Computed values

With r²SCAN, we obtain for an O vacancy holding one H in amorphous In-Ga-Zn oxide (In:Ga:Zn = 1:1:4) (charge -1, with H bonded to Zn at 1.60 Å, Zn at 1.71 Å, and 2.57 Å from the nearest O) (remark: a learned potential made the glass; this method's wavenumbers just missed their lab check) a largest harmonic wavenumber of the hydrogen vibrations of 1768 1/cm and a Bader charge on H of -0.42 e.
Calculations on the Al–vacancy complex (Al_{Si}–v_{N}) in beta-silicon nitride (charge +1, spin 1/2, on the N site with 3 Si at a mean 1.73 Å, about Cs symmetry, nucleus: Al with 3 N at 1.77 Å, part of the defect, 3.46 Å from the atom with the most spin) with r²SCAN on HSE06 geometries (remark: this charge is never the stable one) yield a ²⁷Al quadrupolar coupling constant of 29.0 MHz and an integrated spin magnetization in the atom's Voronoi volume of 0.082 electrons.
Calculations on HF on the bare NiO(100) surface (coverage 0.73 per nm², reacted: split into F (on Ni) and H (on O), 1 F-H bond opened) with r²SCAN+rVV10 (remark: not checked against measurements; no Hubbard U; other products may be lower) yield a reactive adsorption energy from the gas (negative if exothermic) of -0.74 eV.
With rev-vdW-DF2, we obtain for MoO* → Mo* + O* on Mo(111) (remark: this method missed its lab check) an activation barrier relative to the adsorbed reactant of 0.90 eV.
With r²SCAN, we obtain for monoclinic (P21/c) HfO2 with V on 3.12% of the cation sites and N on 1.56% of the anion sites (stress-free, one quasi-random Hf31VO63N cell) (remark: not checked against measurements) a tr(ε_∞)/3 of 4.66.
Calculations on the gas-phase reaction MoOF2 → MoOF + F with a collision-limit estimate on ωB97M-V//PBE0-D3(BJ) with Lindemann falloff (remark: not checked against measurements) yield a decadic logarithm of the maximum rate coefficient in s⁻¹ at 300 °C in 100 Pa of N2 of -35.3.
Calculations on polar o-HfO2 with 6.25% of the cations replaced by Ca and 3.12% of the O sites left vacant as compensation (zero stress, single Hf30Ca2O62 SQS, lowest-energy unconstrained switching path found, 32 f.u. reversed) with r²SCAN+rVV10 (remark: not checked against measurements) yield a switching barrier E_b of 26.6 meV per formula unit.
Calculations on the F–vacancy complex (F_{O}–v_{Al}) in alpha-alumina (minimum-energy configuration at every charge state) with r²SCAN (remark: the supercell may bias an open shell's anisotropy; not checked against measurements) yield a minimum principal component of the elastic dipole tensor for q = 0 (positive = expansive) of 2.5 eV, a middle principal value of the elastic dipole tensor P_ij at q = 0 (positive = expands the crystal) of 4.9 eV and a highest principal component of the elastic dipole tensor, P_max (charge state 0, positive for expansion of the host) of 6.1 eV.